DFT results

According to vdW-DF2, In4Ga3P6Sb (R3m) has an atomic volume of 27.4 Å³ per atom.
At the LDA level, UPt (Cmcm) shows an average DOS within approximately ±0.2 eV of the Fermi level of 2.505 states/eV per atom, an average Fermi velocity of 1.190 10⁵ m/s and a spin polarization near EF of 15.61 %.
At the non-SCC DFTB+LJ (tight binding) level, methane (CH4) (I-43m) (at 1.5 GPa) (remark: doubtful) shows a hole effective mass (harmonic mean over directions) of 5.882 m_e.
At the PBEsol level, LiCa2AgCl6 (R3) (at 1 GPa) shows an atomic volume of 23.0 Å³ per atom.